Calculated properties

Compound & Space group & Theory & 450 nm reflectance [%] & 550 nm reflectance [%] & 633 nm reflectance [%] & 650 nm reflectance [%] \\
\hline
TiFeIrSn intermetallic & No. 216 & r²SCAN & 50 & 47 & 49 & 50 \\